When BiBr3 (bismuth tribromide) [P6322] (-3% biaxial strain parallel to (0001)) is calculated with PET-OMat-S+D3(BJ) (machine-learned potential), the E(ε) − E(0) is 6.971 meV per atom and the average in-plane normal stress (+ tensile, − compressive) is -1.167 GPa.
We ran GGA-PBEsol on a sheet of Mo4S6TeSe (+3% biaxial strain in its plane) and found that its E(ε) − E(0) is 23.71 meV per atom and its mean normal membrane stress (tension positive) is 4.232 N/m.
When Ag2Al3 [P-3m1] (-3% strain applied along the [0001] axis) is calculated with PET-OMat-S (machine-learned potential), the E(ε) − E(0) is 5.564 meV per atom and the uniaxial stress (tension positive) is -3.301 GPa.
When In2NAs [Pmn21] (+3.6% biaxial strain in the (001) plane) is calculated with MACE-MPA-0 (machine-learned potential), the E(ε) − E(0) is 21.07 meV per atom and the average in-plane normal stress (+ tensile, − compressive) is 4.135 GPa.
We ran EAM (force field) on Fe3Co2Ni [Cmmm] (+2% biaxial strain parallel to (001)) (remark: doubtful: it relaxed to a cell whose proportions differ from the given one's by over 8%) and found that its E(ε) − E(0) is 2.935 meV per atom and its average in-plane normal stress (+ tensile, − compressive) is 2.147 GPa.
We ran GGA-PBE on W3MoO12 [Pmmm] (+1% uniaxial strain along [100]) and found that its E(ε) − E(0) is 2.391 meV per atom and its uniaxial stress (tension positive) is 5.556 GPa.
When Ag3Cu5O4 [Cm] (-1.5% biaxial strain parallel to (001)) is calculated with CHGNet 0.3.0+D3(BJ) (machine-learned potential), the E(ε) − E(0) is 0.757 meV per atom and the average in-plane normal stress (+ tensile, − compressive) is -0.479 GPa.
We ran PET-OMAD-S (machine-learned potential) on Ni3Cu3Sn2 [Pm] (+3% shear strain between [010] and [001]) and found that its E(ε) − E(0) is 2.039 meV per atom and its τ_shear is 1.666 GPa.
When CsTaS3 [P63mc] (-1% biaxial strain parallel to (0001)) is calculated with GGA-PBEsol, the E(ε) − E(0) is 0.739 meV per atom and the average in-plane normal stress (+ tensile, − compressive) is -0.448 GPa.
When AlH3 [Pnnm] (+1% uniaxial strain along [100]) is calculated with GGA-PBEsol, the E(ε) − E(0) is 0.172 meV per atom and the uniaxial stress (tension positive) is 0.721 GPa.
When GeSi2N4 [R3m] (+1.2% biaxial strain parallel to (11-20)) is calculated with LDA, the E(ε) − E(0) is 5.317 meV per atom and the average in-plane normal stress (+ tensile, − compressive) is 8.287 GPa.
When BaBiO2Br [I4mm] (uniaxial [110] strain of +2%, laterally clamped) is calculated with PBEsol+D3(BJ), the E(ε) − E(0) is 3.246 meV per atom and the uniaxial stress (tension positive) is 2.391 GPa.
We ran GGA-PBEsol on a two-dimensional (2D) nanosheet of PbBr2 (lead(II) bromide) (biaxial strain ε∥ = +2.4%) and found that its E(ε) − E(0) is 3.435 meV per atom and its mean normal membrane stress (tension positive) is 0.440 N/m.
When PtNi3GeSi3 [Pm] (+1.2% biaxial strain parallel to (010)) is calculated with PET-OMat-S (machine-learned potential), the E(ε) − E(0) is 1.163 meV per atom and the average in-plane normal stress (+ tensile, − compressive) is 1.247 GPa.
When a two-dimensional (2D) nanosheet of Cd2ZnCl6 (biaxial strain ε∥ = +2.4%) is calculated with PBE+D3, the E(ε) − E(0) is 6.636 meV per atom and the mean normal membrane stress (tension positive) is 1.076 N/m.
We ran MACE-MPA-0 (machine-learned potential) on Zn2SSe [P3m1] (+4.5% strain applied along the [11-20] axis) and found that its E(ε) − E(0) is 9.775 meV per atom and its uniaxial stress (tension positive) is 3.114 GPa.
When Bi3SbSeTe5 [Pm] (-1.6% uniaxial strain along [100]) is calculated with GFN1-xTB (tight binding), the E(ε) − E(0) is 0.925 meV per atom and the uniaxial stress (tension positive) is -0.619 GPa.
When HfSSe [P3m1] (+6.75% shear strain between [1-100] and [0001]) is calculated with PBE+D3(BJ), the E(ε) − E(0) is 5.054 meV per atom and the τ_shear is 1.085 GPa.
We ran EAM (force field) on Fe2Co3PtNi2 [Pmmm] (under biaxial strain of -3% in the (001) plane, other dimensions fixed) and found that its E(ε) − E(0) is 25.64 meV per atom and its average in-plane normal stress (+ tensile, − compressive) is -12.93 GPa.
When chalcopyrite magnesium silicon nitride (-1.6% strain applied along the [001] axis) is calculated with r²SCAN, the E(ε) − E(0) is 0.739 meV per atom and the uniaxial stress (tension positive) is -1.362 GPa.
When Na5InSe2S2 [P21] (-0.5% strain applied along the [001] axis) is calculated with PET-MAD-S 1.6 (machine-learned potential), the E(ε) − E(0) is 0.044 meV per atom and the uniaxial stress (tension positive) is -0.109 GPa.
We ran MACE-MPA-0+D3(BJ) (machine-learned potential) on InSbSe2Te [R3m] (-1% biaxial strain parallel to (0001)) and found that its E(ε) − E(0) is 1.202 meV per atom and its average in-plane normal stress (+ tensile, − compressive) is -0.717 GPa.
When Pb6SSe2Te3 [C2/m] (under biaxial strain of +3.6% in the (001) plane, other dimensions fixed) is calculated with GGA-PBEsol, the E(ε) − E(0) is 25.03 meV per atom and the average in-plane normal stress (+ tensile, − compressive) is 3.425 GPa.
We ran GGA-PBEsol on SiO2 (silicon dioxide) [C2221] (-1.5% biaxial strain parallel to (100)) and found that its E(ε) − E(0) is 2.450 meV per atom and its average in-plane normal stress (+ tensile, − compressive) is -1.272 GPa.